Computed values

zirconium vanadium sulfide ZrV2S (Cmcm) / HSE06 / θ_D from elastic constants 577.4 K
Mg5RhZn intermetallic (P4/mmm) / PBEsol / heat of formation -0.14 eV per atom
In4PBi2Sb (I-4) / BLYP+D3 (remark: doubtful: it includes the strain energy of another functional's geometry) / heat of formation -0.18 eV per atom
W2CrS4Se2 (P3m1) / r2SCAN / effective mass of electrons 1.48 m_e